Calculated properties

In2Al5As5Bi2 in R3m, rhombohedral was studied in HISS+SOC (remark: doubtful: the gap is so narrow that the bands may be crossed or inverted), where its calculated smallest valence-to-conduction band gap at the same k-point equals 0.118 eV.